Calculated properties

According to r2SCAN+rVV10 and r2SCAN, barium lanthanum selenide (BaLa2Se4) (No. 122) has a largest longitudinal piezoelectric stress constant of 0.34 C/m2, a piezoelectric coefficient d_33 maximized over crystal orientation of 6.4 pC/N, a maximum shear piezoelectric coefficient d of 11.2 pC/N, a hydrostatic piezoelectric strain coefficient (magnitude) of 0.0 pC/N, a maximum longitudinal piezoelectric voltage coefficient of 36.6 mV m/N and a highest electromechanical coupling constant K² (thickness mode) of 0.7 %. According to r2SCAN, CaO2SSn (No. 99) has a largest longitudinal piezoelectric stress constant of 0.95 C/m2, a piezoelectric coefficient d_33 maximized over crystal orientation of 7.6 pC/N, a maximum shear piezoelectric coefficient d of 6.6 pC/N, a hydrostatic piezoelectric strain coefficient (magnitude) of 5.4 pC/N, a maximum longitudinal piezoelectric voltage coefficient of 79.4 mV m/N and a highest electromechanical coupling constant K² (thickness mode) of 6.7 %. According to r2SCAN, sodium tetrahydroxyborate (No. 19) has a largest longitudinal piezoelectric stress constant of 0.35 C/m2, a piezoelectric coefficient d_33 maximized over crystal orientation of 9.3 pC/N, a maximum shear piezoelectric coefficient d of 28.9 pC/N, a hydrostatic piezoelectric strain coefficient (magnitude) of 0.0 pC/N, a maximum longitudinal piezoelectric voltage coefficient of 172 mV m/N and a highest electromechanical coupling constant K² (thickness mode) of 3.9 %. According to r2SCAN, AgPS4Zn (No. 33) has a largest longitudinal piezoelectric stress constant of 0.18 C/m2, a piezoelectric coefficient d_33 maximized over crystal orientation of 3.2 pC/N, a maximum shear piezoelectric coefficient d of 6.7 pC/N, a hydrostatic piezoelectric strain coefficient (magnitude) of 0.9 pC/N, a maximum longitudinal piezoelectric voltage coefficient of 41.2 mV m/N and a highest electromechanical coupling constant K² (thickness mode) of 0.5 %. At the r2SCAN level, barium metaphosphate (No. 19) shows a largest longitudinal piezoelectric stress constant of 0.06 C/m2, a piezoelectric coefficient d_33 maximized over crystal orientation of 1.1 pC/N, a maximum shear piezoelectric coefficient d of 3.7 pC/N, a hydrostatic piezoelectric strain coefficient (magnitude) of 0.0 pC/N, a maximum longitudinal piezoelectric voltage coefficient of 16.5 mV m/N and a highest electromechanical coupling constant K² (thickness mode) of 0.1 %. At the r2SCAN+U and HSE06 level, InSnMoO6 (P42nm) shows a largest longitudinal piezoelectric stress constant of 0.33 C/m2, a piezoelectric coefficient d_33 maximized over crystal orientation of 1.0 pC/N, a maximum shear piezoelectric coefficient d of 1.2 pC/N, a hydrostatic piezoelectric strain coefficient (magnitude) of 0.6 pC/N, a maximum longitudinal piezoelectric voltage coefficient of 6.5 mV m/N and a highest electromechanical coupling constant K² (thickness mode) of 0.2 %. At the r2SCAN+U and HSE06 level, lithium manganese borate (No. 174) shows a largest longitudinal piezoelectric stress constant of 0.43 C/m2, a piezoelectric coefficient d_33 maximized over crystal orientation of 3.3 pC/N, a maximum shear piezoelectric coefficient d of 6.7 pC/N, a hydrostatic piezoelectric strain coefficient (magnitude) of 0.0 pC/N, a maximum longitudinal piezoelectric voltage coefficient of 50.1 mV m/N and a highest electromechanical coupling constant K² (thickness mode) of 1.4 %. According to r2SCAN, niobium ruthenium silicide (Nb2Ru3Si2) (No. 160) has a largest longitudinal piezoelectric stress constant of 0.77 C/m2, a piezoelectric coefficient d_33 maximized over crystal orientation of 3.2 pC/N, a maximum shear piezoelectric coefficient d of 5.0 pC/N, a hydrostatic piezoelectric strain coefficient (magnitude) of 0.8 pC/N, a maximum longitudinal piezoelectric voltage coefficient of 7.3 mV m/N and a highest electromechanical coupling constant K² (thickness mode) of 0.4 %. At the r2SCAN level, GeS4Zn2 (No. 121) shows a largest longitudinal piezoelectric stress constant of 0.13 C/m2, a piezoelectric coefficient d_33 maximized over crystal orientation of 1.8 pC/N, a maximum shear piezoelectric coefficient d of 5.5 pC/N, a hydrostatic piezoelectric strain coefficient (magnitude) of 0.0 pC/N, a maximum longitudinal piezoelectric voltage coefficient of 24.6 mV m/N and a highest electromechanical coupling constant K² (thickness mode) of 0.2 %. At the r2SCAN level, CaMg3O12Si4 (No. 5) shows a largest longitudinal piezoelectric stress constant of 0.35 C/m2, a piezoelectric coefficient d_33 maximized over crystal orientation of 2.2 pC/N, a maximum shear piezoelectric coefficient d of 3.4 pC/N, a hydrostatic piezoelectric strain coefficient (magnitude) of 1.4 pC/N, a maximum longitudinal piezoelectric voltage coefficient of 32.8 mV m/N and a highest electromechanical coupling constant K² (thickness mode) of 1.1 %. According to r2SCAN and HSE06, lanthanum gadolinium oxide (La15GdO24) (No. 5) has a largest longitudinal piezoelectric stress constant of 0.07 C/m2, a piezoelectric coefficient d_33 maximized over crystal orientation of 0.4 pC/N, a maximum shear piezoelectric coefficient d of 0.7 pC/N, a hydrostatic piezoelectric strain coefficient (magnitude) of 0.5 pC/N, a maximum longitudinal piezoelectric voltage coefficient of 2.7 mV m/N and a highest electromechanical coupling constant K² (thickness mode) of 0.0 %. According to r2SCAN, magnesium zinc molybdenum nitride (Mg2ZnMoN4) (No. 121) has a largest longitudinal piezoelectric stress constant of 0.44 C/m2, a piezoelectric coefficient d_33 maximized over crystal orientation of 2.6 pC/N, a maximum shear piezoelectric coefficient d of 4.8 pC/N, a hydrostatic piezoelectric strain coefficient (magnitude) of 0.0 pC/N, a maximum longitudinal piezoelectric voltage coefficient of 25.2 mV m/N and a highest electromechanical coupling constant K² (thickness mode) of 0.8 %. According to r2SCAN, lutetium aluminum oxide (Lu3AlO6) (No. 36) has a largest longitudinal piezoelectric stress constant of 0.45 C/m2, a piezoelectric coefficient d_33 maximized over crystal orientation of 2.9 pC/N, a maximum shear piezoelectric coefficient d of 6.6 pC/N, a hydrostatic piezoelectric strain coefficient (magnitude) of 0.3 pC/N, a maximum longitudinal piezoelectric voltage coefficient of 24.3 mV m/N and a highest electromechanical coupling constant K² (thickness mode) of 0.6 %. At the r2SCAN level, Ag2Ga2S3Se (No. 5) shows a largest longitudinal piezoelectric stress constant of 0.29 C/m2, a piezoelectric coefficient d_33 maximized over crystal orientation of 6.2 pC/N, a maximum shear piezoelectric coefficient d of 17.4 pC/N, a hydrostatic piezoelectric strain coefficient (magnitude) of 0.1 pC/N, a maximum longitudinal piezoelectric voltage coefficient of 71.5 mV m/N and a highest electromechanical coupling constant K² (thickness mode) of 1.0 %. According to r2SCAN, CdGaON (Pca21) has a largest longitudinal piezoelectric stress constant of 1.39 C/m2, a piezoelectric coefficient d_33 maximized over crystal orientation of 9.9 pC/N, a maximum shear piezoelectric coefficient d of 13.5 pC/N, a hydrostatic piezoelectric strain coefficient (magnitude) of 0.9 pC/N, a maximum longitudinal piezoelectric voltage coefficient of 74.2 mV m/N and a highest electromechanical coupling constant K² (thickness mode) of 6.9 %. According to r2SCAN+rVV10 and r2SCAN, AsSbSr2Zn (No. 36) has a largest longitudinal piezoelectric stress constant of 0.55 C/m2, a piezoelectric coefficient d_33 maximized over crystal orientation of 13.9 pC/N, a maximum shear piezoelectric coefficient d of 27.7 pC/N, a hydrostatic piezoelectric strain coefficient (magnitude) of 0.6 pC/N, a maximum longitudinal piezoelectric voltage coefficient of 83.8 mV m/N and a highest electromechanical coupling constant K² (thickness mode) of 2.8 %. At the r2SCAN level, magnesium mercury cadmium sulfide (Mg2HgCdS4) (No. 121) shows a largest longitudinal piezoelectric stress constant of 0.41 C/m2, a piezoelectric coefficient d_33 maximized over crystal orientation of 7.6 pC/N, a maximum shear piezoelectric coefficient d of 13.3 pC/N, a hydrostatic piezoelectric strain coefficient (magnitude) of 0.0 pC/N, a maximum longitudinal piezoelectric voltage coefficient of 86.6 mV m/N and a highest electromechanical coupling constant K² (thickness mode) of 2.1 %. At the r2SCAN level, intermetallic MgTiIrGa (No. 216) shows a largest longitudinal piezoelectric stress constant of 0.69 C/m2, a piezoelectric coefficient d_33 maximized over crystal orientation of 2.9 pC/N, a maximum shear piezoelectric coefficient d of 5.1 pC/N, a hydrostatic piezoelectric strain coefficient (magnitude) of 0.0 pC/N, a maximum longitudinal piezoelectric voltage coefficient of 9.3 mV m/N and a highest electromechanical coupling constant K² (thickness mode) of 0.5 %. At the r2SCAN+U and HSE06 level, TbNi(SO4)(OH)3 (P212121) shows a largest longitudinal piezoelectric stress constant of 0.11 C/m2, a piezoelectric coefficient d_33 maximized over crystal orientation of 1.6 pC/N, a maximum shear piezoelectric coefficient d of 3.9 pC/N, a hydrostatic piezoelectric strain coefficient (magnitude) of 0.0 pC/N, a maximum longitudinal piezoelectric voltage coefficient of 24.0 mV m/N and a highest electromechanical coupling constant K² (thickness mode) of 0.2 %. At the r2SCAN level, CFKO3Zn (No. 188) shows a largest longitudinal piezoelectric stress constant of 0.10 C/m2, a piezoelectric coefficient d_33 maximized over crystal orientation of 1.8 pC/N, a maximum shear piezoelectric coefficient d of 3.5 pC/N, a hydrostatic piezoelectric strain coefficient (magnitude) of 0.0 pC/N, a maximum longitudinal piezoelectric voltage coefficient of 30.5 mV m/N and a highest electromechanical coupling constant K² (thickness mode) of 0.2 %. At the r2SCAN+U and HSE06 level, lithium manganate(V) (No. 31) shows a largest longitudinal piezoelectric stress constant of 0.80 C/m2, a piezoelectric coefficient d_33 maximized over crystal orientation of 12.1 pC/N, a maximum shear piezoelectric coefficient d of 14.9 pC/N, a hydrostatic piezoelectric strain coefficient (magnitude) of 1.3 pC/N, a maximum longitudinal piezoelectric voltage coefficient of 151 mV m/N and a highest electromechanical coupling constant K² (thickness mode) of 8.3 %. At the r2SCAN level, CBBF (No. 155) shows a largest longitudinal piezoelectric stress constant of 0.01 C/m2, a piezoelectric coefficient d_33 maximized over crystal orientation of 0.1 pC/N, a maximum shear piezoelectric coefficient d of 1.0 pC/N, a hydrostatic piezoelectric strain coefficient (magnitude) of 0.0 pC/N, a maximum longitudinal piezoelectric voltage coefficient of 2.5 mV m/N and a highest electromechanical coupling constant K² (thickness mode) of 0.0 %. At the r2SCAN+rVV10 and r2SCAN level, C3H4AgN3 (Pna21) shows a largest longitudinal piezoelectric stress constant of 0.16 C/m2, a hydrostatic piezoelectric strain coefficient (magnitude) of 2.2 pC/N, a highest electromechanical coupling constant K² (thickness mode) of 1.6 %, a maximum effective transverse piezoelectric coefficient e_31,f of 0.21 C/m2 and a (e_31,f²/ε)_max of 1.3 GPa. At the r2SCAN+rVV10 and r2SCAN level, magnesium zinc selenide (MgZnSe2) (No. 31) shows a largest longitudinal piezoelectric stress constant of 0.30 C/m2, a piezoelectric coefficient d_33 maximized over crystal orientation of 5.1 pC/N, a maximum shear piezoelectric coefficient d of 7.7 pC/N, a hydrostatic piezoelectric strain coefficient (magnitude) of 0.1 pC/N, a maximum longitudinal piezoelectric voltage coefficient of 67.7 mV m/N and a highest electromechanical coupling constant K² (thickness mode) of 1.3 %.